Computed values

HSEsol predicts that K2Mo2O7 (P-1) has a cell parameter a of 6.939 Å, a unit-cell parameter b of 7.190 Å, a cell length c of 7.521 Å, an angle between the b and c axes of 82.10 degrees, a lattice angle β of 67.94 degrees and an angle between the a and b axes of 85.39 degrees. LAK predicts that B2 LuIr (Pm-3m) has a formation energy of -1.05 eV per atom. In experiments on LuIr (Pm-3m), the formation enthalpy is -171 kJ/mol (298 K, high temperature calorimetry). r2SCAN meta-GGA gives B4C (Cm) a crystal cohesive energy of 6.58 eV per atom. When B4C (rhombohedral, R-3m) is measured, the cohesive energy is 6.36 eV per atom (atomization energy from thermochemical data at 298 K). r2SCAN0 gives Eu (Im-3m) a spin moment of europium of 7.34 μ_B. Experiment gives Eu (bcc, Im-3m) an ordered moment of 5.9 μB (for Eu, helicoidal structure).